Q: What does rev-vdW-DF2 give for As4S3 (R-3m)?
A: The near-Fermi-level density of states (DOS, window half-width ≈ 0.4 eV) is 0.090 states/eV per atom.

Q: What does HSE06 give for HfSn$_7$B$_4$N$_4$ (Cm)?
A: The near-Fermi-level density of states (DOS, window half-width ≈ 0.4 eV) is 0.186 states/eV per atom.

Q: What does r2SCAN+D3(BJ) give for NbW$_3$S$_4$Se$_4$ (P$\bar{6}$m2) (-3% (0001) biaxial strain, out-of-plane dimension fixed)?
A: The near-Fermi-level density of states (DOS, window half-width ≈ 0.4 eV) is 0.249 states/eV per atom, the strain energy is 31.44 meV per atom and the average in-plane normal stress (+ tensile, − compressive) is -8.816 GPa.

Q: What does PBEsol give for intermetallic PdAgZnAl (P$\bar{4}$3m)?
A: The near-Fermi-level density of states (DOS, window half-width ≈ 0.4 eV) is 0.283 states/eV per atom, the Hill-averaged shear modulus G$_H$ is 42.60 GPa, the Young's modulus E in the Hill approximation is 115.8 GPa, the highest Gamma-point phonon wavenumber of the calculated cell is 275.3 cm-1, the configurational energy (F$\bar{4}$3m ordering taken as zero) is -8.175 meV per atom and the Hill-averaged Poisson ratio is 0.360.

Task: estimate the HSE12 result for the niobium palladium silicide NbPdSi (Pnma) ((001) biaxial strain, ε = +1%).
Answer: near-Fermi-level density of states (DOS, window half-width ≈ 0.4 eV) 0.372 states/eV per atom, strain energy 2.833 meV per atom and average in-plane normal stress (+ tensile, − compressive) 3.245 GPa

Q: What does r2SCAN give for Zr$_4$HfTaMo$_2$C$_8$ (C2/m) ((001) biaxial strain, ε = -2%)?
A: The near-Fermi-level density of states (DOS, window half-width ≈ 0.4 eV) is 0.311 states/eV per atom, the strain energy is 17.68 meV per atom and the average in-plane normal stress (+ tensile, − compressive) is -12.07 GPa.

Q: What does r2SCAN give for the magnesium vanadium oxide MgVO$_3$ (R$\bar{3}$) (magnetic ordering: ferromagnetic)?
A: The near-Fermi-level density of states (DOS, window half-width ≈ 0.4 eV) is 0.485 states/eV per atom and the spin polarization near E$_F$ is 99.99 %.

Task: estimate the PBEsol result for SrPdIn3Ga (Cm) (-1.5% uniaxial strain along [010], other dimensions held).
Answer: near-Fermi-level density of states (DOS, window half-width ≈ 0.4 eV) 0.377 states/eV per atom, strain energy 1.832 meV per atom and applied uniaxial stress (σ > 0 for tension) -1.730 GPa

Q: What does TM give for the cesium uranium gold selenide CsUAuSe$_3$ (Cmcm)?
A: The near-Fermi-level density of states (DOS, window half-width ≈ 0.4 eV) is 0.587 states/eV per atom, the spin polarization near E$_F$ is 99.88 % and the largest single-site spin moment (m$_{max}$) is 2.092 Bohr magnetons.

Task: estimate the PBEsol result for Hf2WTiO8 (C222).
Answer: near-Fermi-level density of states (DOS, window half-width ≈ 0.4 eV) 0.440 states/eV per atom, spin polarization near E$_F$ 50.46 % and largest single-site spin moment (m$_{max}$) 0.939 Bohr magnetons

Task: estimate the PBEsol result for Co$_3$Ni$_3$Ge$_2$Si$_4$ (Pm) (at a pressure of 8 GPa) (remark: doubtful: the average over energy may be far from the value at the Fermi level itself, and can even change the other way).
Answer: near-Fermi-level density of states (DOS, window half-width ≈ 0.4 eV) 0.518 states/eV per atom

Q: What does optB88-vdW give for the yttrium rhodium aluminum boride Y$_2$Rh$_6$Al$_3$B (P$\bar{6}$m2)?
A: The near-Fermi-level density of states (DOS, window half-width ≈ 0.4 eV) is 0.427 states/eV per atom.

Q: What does SCAN give for RuIrNi$_4$Al$_2$C (P4/mmm)?
A: The near-Fermi-level density of states (DOS, window half-width ≈ 0.4 eV) is 0.605 states/eV per atom.

Q: What does MS-B86bl give for the indium gallium aluminum arsenide In$_5$GaAlAs$_7$ (R3m)?
A: The near-Fermi-level density of states (DOS, window half-width ≈ 0.4 eV) is 0.466 states/eV per atom.

Q: What does r2SCAN+D3(BJ) give for Sn$_4$S$_5$Te$_3$ (P3m1) (uniaxial strain ∥ [1$\bar{1}$00]: +2%)?
A: The near-Fermi-level density of states (DOS, window half-width ≈ 0.4 eV) is 0.235 states/eV per atom, the strain energy is 2.022 meV per atom and the applied uniaxial stress (σ > 0 for tension) is 1.419 GPa.

Task: estimate the r2SCAN+rVV10 result for the titanium cobalt rhodium silicide TiCoRhSi (Cmmm) ((001) biaxial strain, ε = +1%).
Answer: near-Fermi-level density of states (DOS, window half-width ≈ 0.4 eV) 0.589 states/eV per atom